shorted FeCAP made of (001)-oriented Pca21 HfO2 and (0001)-oriented, molybdenum-terminated MoN electrodes, 8 cation planes thick, NiAs-type MoN strained to fit the film, abrupt single-domain model, polarization counted from cubic fluorite, at the interface that the polarization points away from
functional: r2SCAN+rVV10
remark: not checked against measurements; the electrode is strained by up to 5.7%
density of atomic contacts across the interface between film-side O and electrode-side Mo: 22.9 per nm²
length of the shortest contact between oxygen in the film and molybdenum in the electrode: 2.11 Å
mean interfacial bond length between film O and electrode Mo: 2.21 Å
density of atomic contacts across the interface between film-side Hf and electrode-side Mo: 24.2 per nm²
length of the shortest contact between hafnium in the film and molybdenum in the electrode: 2.91 Å
mean interfacial bond length between film Hf and electrode Mo: 3.32 Å

(001)-oriented polar orthorhombic HfO2 (space group Pca2_1) between short-circuited (110)-oriented molybdenum electrodes, 6 cation planes thick, bcc Mo strained to fit the film, abrupt single-domain model, polarization counted from cubic fluorite, at the interface that the polarization points away from
functional: r2SCAN+rVV10
remark: not checked against measurements
density of atomic contacts across the interface between film-side O and electrode-side Mo: 19.1 per nm²
length of the shortest contact between oxygen in the film and molybdenum in the electrode: 2.06 Å
mean interfacial bond length between film O and electrode Mo: 2.19 Å
density of atomic contacts across the interface between film-side Hf and electrode-side Mo: 28.0 per nm²
length of the shortest contact between hafnium in the film and molybdenum in the electrode: 2.95 Å
mean interfacial bond length between film Hf and electrode Mo: 3.44 Å

tetragonal (P4mm) PbTiO3(001) sandwiched between MoO2-terminated SrMoO3(001) electrodes under short-circuit conditions, 17 cation planes thick, ending in PbO, cubic perovskite SrMoO3 strained to fit the film, abrupt single-domain model, at the interface that the polarization points toward
functional: r2SCAN+rVV10
remark: not checked against measurements
density of atomic contacts across the interface between film-side O and electrode-side Mo: 6.6 per nm²
length of the shortest contact between oxygen in the film and molybdenum in the electrode: 2.09 Å
mean interfacial bond length between film O and electrode Mo: 2.09 Å
density of atomic contacts across the interface between film-side Pb and electrode-side Mo: 26.6 per nm²
length of the shortest contact between lead in the film and molybdenum in the electrode: 3.46 Å
mean interfacial bond length between film Pb and electrode Mo: 3.46 Å

a shorted capacitor of polar (Pca21) Hf0.5Zr0.5O2 (001) between Mo(110) electrodes, 8 cation planes thick, ordered alloy, at +2% biaxial strain, bcc Mo strained to fit the film, abrupt single-domain model, polarization counted from cubic fluorite, at the interface that the polarization points away from
functional: r2SCAN+rVV10
remark: not checked against measurements
density of atomic contacts across the interface between film-side O and electrode-side Mo: 18.2 per nm²
length of the shortest contact between oxygen in the film and molybdenum in the electrode: 2.05 Å
mean interfacial bond length between film O and electrode Mo: 2.19 Å
density of atomic contacts across the interface between film-side Hf and electrode-side Mo: 12.1 per nm²
length of the shortest contact between hafnium in the film and molybdenum in the electrode: 2.92 Å
mean interfacial bond length between film Hf and electrode Mo: 3.41 Å

(001)-oriented polar orthorhombic ZrO2 (space group Pca2_1) between short-circuited (110)-oriented molybdenum electrodes, 6 cation planes thick, bcc Mo strained to fit the film, abrupt single-domain model, polarization counted from cubic fluorite, at the interface that the polarization points toward
functional: r2SCAN+rVV10
remark: not checked against measurements; the film reconstructed here
density of atomic contacts across the interface between film-side O and electrode-side Mo: 11.3 per nm²
length of the shortest contact between oxygen in the film and molybdenum in the electrode: 2.08 Å
mean interfacial bond length between film O and electrode Mo: 2.16 Å
density of atomic contacts across the interface between film-side Zr and electrode-side Mo: 27.5 per nm²
length of the shortest contact between zirconium in the film and molybdenum in the electrode: 2.79 Å
mean interfacial bond length between film Zr and electrode Mo: 3.23 Å

shorted FeCAP made of (111)-oriented Pca21 Hf0.5Zr0.5O2 and (0001)-oriented, molybdenum-terminated MoN electrodes, 6 cation planes thick, ordered alloy, NiAs-type MoN strained to fit the film, abrupt single-domain model, polarization counted from cubic fluorite, at the interface that the polarization points away from
functional: r2SCAN+rVV10
remark: not checked against measurements; the electrode is strained by up to 5.4%
density of atomic contacts across the interface between film-side O and electrode-side Mo: 15.5 per nm²
length of the shortest contact between oxygen in the film and molybdenum in the electrode: 2.02 Å
mean interfacial bond length between film O and electrode Mo: 2.22 Å
density of atomic contacts across the interface between film-side Zr and electrode-side Mo: 15.5 per nm²
length of the shortest contact between zirconium in the film and molybdenum in the electrode: 2.95 Å
mean interfacial bond length between film Zr and electrode Mo: 3.33 Å